Calculated properties

crystal & case & theory & remark & result \\
\hline
Si$_{32}$C$_{16}$O$_{48}$H$_{32}$ model of organosilicate glass (SiCOH) in which one bridge in four is CH$_{2}$ & reaction Si-C + HCl → Si-Cl + H-C of one molecule with one Si-C bond, single site chosen for a low-energy product: bond length 1.9 Å, Si under attack with 1 O and 3 C neighbors, departing C with 2 H and 2 Si neighbors and angles to the bond of 108°, 109° and 117° & PBE0-D3(BJ) on r²SCAN+rVV10 geometries & the glass is a bond-switching model & calculated E$_{g}$ (Γ point, unreacted cell without the molecule) 7.13 eV; calculated cell bandgap at the Γ point with the molecule adjacent, prior to reaction 7.10 eV; calculated Γ-point band gap of the cell at the transition state 6.26 eV; calculated Γ–Γ gap of the periodic cell in the product configuration 7.20 eV \\
a-Al$_{3}$O$_{3}$N & reaction Al-O + H2O → Al-OH + H-O of one molecule with one Al-O bond, single representative site, d(Al–O) = 1.79 Å, attacked Al coordination: 2 O + 2 N, leaving O coordination: 3 Al, ∠Al–O–Al = 89° and 131° to the breaking bond & PBE0-D3(BJ) on r²SCAN+rVV10 geometries & a learned potential made the glass & calculated E$_{g}$ (Γ point, unreacted cell without the molecule) 5.47 eV; calculated cell bandgap at the Γ point with the molecule adjacent, prior to reaction 5.38 eV \\
a-Si$_{2}$N$_{2}$O & reaction Si-N + HF → Si-F + H-N of one molecule with one Si-N bond, one bond chosen for a low-lying TS, d(Si–N) = 1.75 Å, ∠Si–N–Si = 115° and 154° from this bond, 4 N on the attacked Si, 3 Si on the leaving N & PBE0-D3(BJ) on r²SCAN+rVV10 geometries & a learned potential made the glass; the attacked bond doesn't fully break & calculated Γ-point band gap of the cell at the transition state 6.01 eV; calculated Γ–Γ gap of the periodic cell in the product configuration 5.79 eV \\
a-Al$_{2}$O$_{3}$ & reaction Al-O + NH3 → Al-NH2 + H-O of one molecule with one Al-O bond, one typical reaction site, bond length 1.91 Å, first shell of the attacked Al: 5 O, of the leaving O: 4 Al at 91°, 92° and 156° to the bond & PBE0-D3(BJ) on r²SCAN+rVV10 geometries & a learned potential made the glass & calculated E$_{g}$ (Γ point, unreacted cell without the molecule) 6.40 eV \\